Simulation summary

compound; space group; system; theory; remark; result
c-elemental silicon; -; As_Si-V_Si pair, overall spin moment 1 μB when the defect charge is 0, 0 μB when it is -1; DD-r²SCAN; "the spin is unsure; a lower electronic state was found; such barriers missed their lab check, and real ones can be far lower"; "classical capture barrier from the configuration-coordinate curves (electron capture at charge 0) 0.02 eV; Marcus capture barrier (electron capture at charge 0) 0.00 eV"
m-hafnium(IV) oxide; -; point defect F_i, net spin moment: 1 μB for charge 0, 0 μB for charge -1, metastable defect configuration for charge -1; hybrid DFT (HSE06); "the host also self-traps holes; from an extrapolated curve; such barriers missed their lab check, and real ones can be far lower"; classical capture barrier from the configuration-coordinate curves (hole capture at charge -1) 0.01 eV
β-trisilicon tetranitride; -; point defect N_Si, net spin moment: 0 μB for charge -3, 1 μB for charge -4, metastable defect configuration for charge -3; HISS; "a lower electronic state was found; one charge is never the lowest (negative U); the same atoms are lower as another defect; an unsure charge correction; one vibration describes it poorly; such barriers missed their lab check, and real ones can be far lower"; classical capture barrier from the configuration-coordinate curves (electron capture at charge -3) 0.40 eV
4H-carborundum; -; Cl_C-V_C pair, hexagonal–hexagonal C site pair, spin magnetic moment per defect of 0 μB at charge +1 and 1 μB at charge 0; hybrid DFT (HSE06); "from an extrapolated curve; such barriers missed their lab check, and real ones can be far lower"; "classical capture barrier from the configuration-coordinate curves (electron capture at charge +1) 0.03 eV; classical capture barrier from the configuration-coordinate curves (hole capture at charge 0) 1.62 eV"
alpha-quartz SiO2; P3221; Mg on Si's site next to interstitial H, net spin 1 μB at charge -2 and 0 μB at charge -3; DD-r²SCAN; "one charge is never the lowest (negative U); the pair isn't bound at some charges; an unsure charge correction; one vibration describes it poorly; such barriers missed their lab check, and real ones can be far lower"; "classical capture barrier from the configuration-coordinate curves (electron capture at charge -2) 0.38 eV; Marcus capture barrier (electron capture at charge -2) 0.08 eV; Marcus capture barrier (hole capture at charge -3) 1.66 eV"
wurtzite gallium mononitride; -; point defect Pb_Ga, overall spin moment 1 μB when the defect charge is 0, 0 μB when it is -1; hybrid DFT (HSE06); "from an extrapolated curve; such barriers missed their lab check, and real ones can be far lower"; classical capture barrier from the configuration-coordinate curves (hole capture at charge -1) 2.29 eV
corundum (aluminum(III) oxide); -; point defect Hf_Al, overall spin moment 1 μB when the defect charge is 0, 0 μB when it is -1; HISS; "a lower electronic state was found; one vibration describes it poorly; such barriers missed their lab check, and real ones can be far lower"; "classical capture barrier from the configuration-coordinate curves (electron capture at charge 0) 0.40 eV; Marcus capture barrier (electron capture at charge 0) 0.14 eV"